Calculations on the reaction O-H* + Hf(NEtMe)4 → O-Hf(NEtMe)3* + HNEtMe (Hf(NEtMe)4 = tetrakis(ethylmethylamido)hafnium) at a full inhibitor layer of trimethoxy(propyl)silane (bound by Si(nPr)(OMe)3 + H* → SiC5H13O2* + CH4O; 2.8 per nm²), less one molecule per cell, on amorphous SiO2 with 4.1 OH/nm² (1.45 nm² cell, gas at 10 Pa) with transition-state theory on r2SCAN+rVV10 (remark: not checked against measurements; crowded by its periodic images; from a constrained structure, not a true saddle; one patch of a glass that a learned potential made; the slab has a lower form; with estimated vibrations) yield an Arrhenius Ea of the reaction from the adsorbed state at 250 °C of 0.24 eV, a log10 of the first-order pre-exponential factor for reaction of the adsorbed species in s⁻¹ at 250 °C of 8.7 and a log10 of the first-order rate constant for reaction of the adsorbed species, in s⁻¹, at 250 °C of 6.4.

With transition-state theory on rev-vdW-DF2//r2SCAN+rVV10, we obtain for the reaction Mo(CO)6 → Mo(CO)5* + CO on β-Si3N4(0001) surface with 6.0 Cl atoms and 6.0 NH groups per nm² (1.50 nm² cell, gas at 10 Pa) (remark: this method missed its lab check on sticking probabilities) an Arrhenius Ea of the reaction from the adsorbed state at 250 °C of 1.55 eV, a log10 of the first-order rate constant for reaction of the adsorbed species, in s⁻¹, at 250 °C of -1.5, a log10 of the rate constant of the reverse reaction in s⁻¹ at 250 °C of 8.4 and a log10 of the probability of reaction per gas-surface collision at 250 °C of -16.1.

Calculations on the reaction O-H* + MoF6 → O-MoF5* + HF (with that O pulled off the surface in the product's settled form) on amorphous TiO2 with 4.1 OH/nm² (1.46 nm² cell, gas at 10 Pa) with transition-state theory on optB88-vdW//r2SCAN+rVV10 (remark: r2SCAN+rVV10 missed its lab check on sticking probabilities; a higher saddle may lie on the way; an unconfirmed saddle; one patch of a glass that a learned potential made; with estimated vibrations) yield an Arrhenius Ea of the reaction from the adsorbed state at 250 °C of 0.53 eV, a log10 of the first-order rate constant for reaction of the adsorbed species, in s⁻¹, at 250 °C of 9.0, a log10 of the rate constant of the reverse reaction in s⁻¹ at 250 °C of 11.2 and a log10 of the probability of reaction per gas-surface collision at 250 °C of -3.0.

Calculations on the reaction AcOH → C2H3O* + O* + H* (in which further bonds part too; AcOH = acetic acid) on clean (110) facet of Mo (1.12 nm² cell, gas at 10 Pa) with transition-state theory on r2SCAN+rVV10 (remark: this method missed its lab check on sticking probabilities; the adsorbed molecule has a nearly broken bond) yield an Arrhenius Ea of the reaction from the adsorbed state at 250 °C of 0.37 eV, a log10 of the first-order pre-exponential factor for reaction of the adsorbed species in s⁻¹ at 250 °C of 13.1 and a log10 of the first-order rate constant for reaction of the adsorbed species, in s⁻¹, at 250 °C of 9.6.

With transition-state theory on HSE06-D3(BJ)//r2SCAN+rVV10, we obtain for the reaction MoCl5 → MoCl4* + Cl* at a full inhibitor layer of butanethiol (bound by BuSH → C4H9S* + H*; 0.8 per nm²) on clean, unfunctionalized surface of amorphous HfO2 (1.19 nm² cell, gas at 10 Pa) (remark: not checked against measurements; from a constrained structure, not a true saddle; its electronic state is in doubt; one patch of a glass that a learned potential made; with estimated vibrations) an Arrhenius Ea of the reaction from the adsorbed state at 400 °C of 0.33 eV, a log10 of the first-order rate constant for reaction of the adsorbed species, in s⁻¹, at 400 °C of 10.7, a log10 of the rate constant of the reverse reaction in s⁻¹ at 400 °C of 8.0 and a log₁₀ of the forward reaction rate per surface site (s⁻¹) at 400 °C, back reaction ignored of 4.1.

With transition-state theory on HSE06-D3(BJ)//r2SCAN+rVV10, we obtain for the reaction OH* + BuSH → SBu* + H2O (BuSH = butanethiol) on hydroxylated rutile SnO2(110), with 4.7 terminal OH and 4.7 bridging OH per nm² (1.29 nm² cell, gas at 10 Pa) (remark: r2SCAN+rVV10 missed its lab check on sticking probabilities; sensitive to the slab's thickness) an Arrhenius Ea of the reaction from the adsorbed state at 250 °C of 1.27 eV, a log10 of the first-order rate constant for reaction of the adsorbed species, in s⁻¹, at 250 °C of -0.9, a log10 of the rate constant of the reverse reaction in s⁻¹ at 250 °C of -2.3 and a log10 of the probability of reaction per gas-surface collision at 250 °C of -12.2.

With transition-state theory on optB88-vdW//r2SCAN+rVV10, we obtain for the reaction Hf(NMe2)4 → C8H23HfN4* + H* (by C-H scission; Hf(NMe2)4 = tetrakis(dimethylamido)hafnium) at a full inhibitor layer of acetic acid (bound by AcOH → C2H3O2* + ½ H2; 7.4 per nm²) on clean (110) facet of W (1.48 nm² cell, gas at 10 Pa) (remark: not checked against measurements; the inhibitors move aside, over an unknown barrier; with estimated vibrations) an Arrhenius Ea of the reaction from the adsorbed state at 250 °C of 2.67 eV, a log10 of the first-order rate constant for reaction of the adsorbed species, in s⁻¹, at 250 °C of -17.2, a log10 of the rate constant of the reverse reaction in s⁻¹ at 250 °C of 1.1 and a log10 of the probability of reaction per gas-surface collision at 250 °C of -29.9.

With transition-state theory on HSE06-D3(BJ)//r2SCAN+rVV10, we obtain for the reaction O-H* + MoO2Cl2 → O-MoO2Cl* + HCl at a full inhibitor layer of phenol (bound by phenol + OH* → C6H5O* + H2O; 3.6 per nm²), less one molecule per cell, on amorphous Al2O3 with 7.2 OH per nm² (1.11 nm² cell, gas at 10 Pa) (remark: not checked against measurements; one patch of a glass that a learned potential made; the slab has a lower form; with estimated vibrations) an Arrhenius Ea of the reaction from the adsorbed state at 400 °C of 1.09 eV, a log10 of the first-order rate constant for reaction of the adsorbed species, in s⁻¹, at 400 °C of 5.0, a log10 of the rate constant of the reverse reaction in s⁻¹ at 400 °C of 9.7 and a log10 of the probability of reaction per gas-surface collision at 400 °C of -4.4.

With transition-state theory on rev-vdW-DF2//r2SCAN+rVV10, we obtain for the reaction nPrCOOH → C4H7O2* + H* (by C-H scission; nPrCOOH = butanoic acid) on bare Ru(0001) (1.01 nm² cell, gas at 10 Pa) (remark: this method missed its lab check on sticking probabilities) an Arrhenius Ea of the reaction from the adsorbed state at 250 °C of 0.23 eV, a log10 of the first-order rate constant for reaction of the adsorbed species, in s⁻¹, at 250 °C of 9.8, a log10 of the rate constant of the reverse reaction in s⁻¹ at 250 °C of 5.8 and a log10 of the probability of reaction per gas-surface collision at 250 °C of 0.0.

With transition-state theory on optB88-vdW//r2SCAN+rVV10, we obtain for the reaction thiophene → C4H3S* + H* (by C-H scission, on the surface's metal atoms) on TiN(100) (clean surface) (1.16 nm² cell, gas at 10 Pa) (remark: r2SCAN+rVV10 missed its lab check on sticking probabilities) an Arrhenius Ea of the reaction from the adsorbed state at 250 °C of 1.61 eV, a log10 of the first-order rate constant for reaction of the adsorbed species, in s⁻¹, at 250 °C of -0.7, a log10 of the rate constant of the reverse reaction in s⁻¹ at 250 °C of 5.6 and a log10 of the probability of reaction per gas-surface collision at 250 °C of -9.1.

With transition-state theory on rev-vdW-DF2//r2SCAN+rVV10, we obtain for the reaction HfI4 → HfI3* + I* at a full inhibitor layer of butanethiol (bound by BuSH → C4H9S* + ½ H2; 6.1 per nm²) on clean (111) facet of Cu (1.48 nm² cell, gas at 10 Pa) (remark: not checked against measurements; a higher saddle may lie on the way; an inhibitor lifts off the surface, over an unknown barrier; an unconfirmed saddle; includes a rearrangement of the surface; the inhibitors move aside, over an unknown barrier; with estimated vibrations) an Arrhenius Ea of the reaction from the adsorbed state at 250 °C of 2.05 eV, a log10 of the first-order rate constant for reaction of the adsorbed species, in s⁻¹, at 250 °C of -7.0 and a log10 of the probability of reaction per gas-surface collision at 250 °C of -22.2.

With transition-state theory on optB88-vdW//r2SCAN+rVV10, we obtain for the reaction Mo(CO)5* + H2 → Mo(CO)5(H2) (which leaves the surface) on amorphous MoO3 with 4.1 OH per nm² (a model of molybdenum's native oxide), carrying the product of Mo(CO)6 → Mo(CO)5* + CO (1.46 nm² cell, gas at 10 Pa) (remark: not checked against measurements; from a constrained structure, not a true saddle; one patch of a glass that a learned potential made; the precursor's own reaction is doubtful; with estimated vibrations) an Arrhenius Ea of the reaction from the adsorbed state at 250 °C of 0.75 eV, a log10 of the first-order rate constant for reaction of the adsorbed species, in s⁻¹, at 250 °C of 5.1 and a log10 of the probability of reaction per gas-surface collision at 250 °C of -7.8.

Calculations on the reaction O-H* + Ru(EtCp)2 → O-Ru(EtCp)* + EtCpH (Ru(EtCp)2 = bis(ethylcyclopentadienyl)ruthenium) on a-WO3 surface (4.1 OH nm⁻²) representing the native oxide of tungsten (1.46 nm² cell, gas at 10 Pa) with transition-state theory on r2SCAN+rVV10 (remark: this method missed its lab check on sticking probabilities; a lower path may exist; one patch of a glass that a learned potential made) yield an Arrhenius Ea of the reaction from the adsorbed state at 250 °C of 1.03 eV, a log10 of the first-order pre-exponential factor for reaction of the adsorbed species in s⁻¹ at 250 °C of 12.8, a log10 of the first-order rate constant for reaction of the adsorbed species, in s⁻¹, at 250 °C of 2.8, a log10 of the rate constant of the reverse reaction in s⁻¹ at 250 °C of 10.8 and a log10 of the probability of reaction per gas-surface collision at 250 °C of -7.9.

Calculations on the reaction HfCl4 → HfCl3* + Cl* at a full inhibitor layer of bis(dimethylamino)dimethylsilane (bound by SiMe2(NMe2)2 + H* → SiC4H12N* + C2H7N; 1.9 per nm²), less one molecule per cell, on amorphous-like RuO2 layer on Ru(0001) with 3.8 surface OH per nm² (modelling Ru's native oxide) (1.57 nm² cell, gas at 10 Pa) with transition-state theory on optB88-vdW//r2SCAN+rVV10 (remark: not checked against measurements; its electronic state is in doubt; one patch of a glass that a learned potential made; with estimated vibrations) yield an Arrhenius Ea of the reaction from the adsorbed state at 250 °C of 0.07 eV, a log10 of the first-order rate constant for reaction of the adsorbed species, in s⁻¹, at 250 °C of 12.5, a log10 of the rate constant of the reverse reaction in s⁻¹ at 250 °C of 3.7 and a log10 of the probability of reaction per gas-surface collision at 250 °C of 0.0.

With transition-state theory on r2SCAN+rVV10, we obtain for the reaction O-H* + Hf(OtBu)4 → O-Hf(OtBu)3* + tBuOH (Hf(OtBu)4 = tetrakis(tert-butoxo)hafnium) on Cu2O(100) with 5.6 bridging OH per nm² (a model of copper's native oxide) (1.43 nm² cell, gas at 10 Pa) (remark: this method missed its lab check on sticking probabilities; crowded by its periodic images; includes a rearrangement of the surface) an Arrhenius Ea of the reaction from the adsorbed state at 250 °C of 0.26 eV, a log10 of the first-order pre-exponential factor for reaction of the adsorbed species in s⁻¹ at 250 °C of 13.2 and a log10 of the first-order rate constant for reaction of the adsorbed species, in s⁻¹, at 250 °C of 10.7.

With transition-state theory on r2SCAN+rVV10, we obtain for the reaction [C2H3O2]* + MoCl5 → Cl* + [C2H3O2]MoCl4* at a full inhibitor layer of acetic acid (bound by AcOH → C2H3O2* + ½ H2; 6.8 per nm²) on clean (0001) facet of Co (1.47 nm² cell, gas at 10 Pa) (remark: not checked against measurements; an unconfirmed saddle; each molecule is taken to wait as the bound ion; the adsorbed precursor is ionized, so this holds only at about one per cell; with estimated vibrations) an Arrhenius Ea of the reaction from the adsorbed state at 400 °C of 1.87 eV, a log10 of the first-order pre-exponential factor for reaction of the adsorbed species in s⁻¹ at 400 °C of 12.1, a log10 of the first-order rate constant for reaction of the adsorbed species, in s⁻¹, at 400 °C of -1.9 and a log₁₀ of the forward reaction rate per surface site (s⁻¹) at 400 °C, back reaction ignored of -2.4.

With transition-state theory on r2SCAN+rVV10, we obtain for the reaction Si-H* + aniline → Si-NHPh* + H2 on dimerized (100) face of Si0.5Ge0.5 (2×1 reconstruction, every dimer atom singly H-terminated) (1.22 nm² cell, gas at 10 Pa) (remark: this method missed its lab check on sticking probabilities; one random arrangement of the alloy) an Arrhenius Ea of the reaction from the adsorbed state at 250 °C of 1.48 eV, a log10 of the first-order pre-exponential factor for reaction of the adsorbed species in s⁻¹ at 250 °C of 11.6, a log10 of the first-order rate constant for reaction of the adsorbed species, in s⁻¹, at 250 °C of -2.7, a log10 of the rate constant of the reverse reaction in s⁻¹ at 250 °C of -5.8 and a log10 of the probability of reaction per gas-surface collision at 250 °C of -16.1.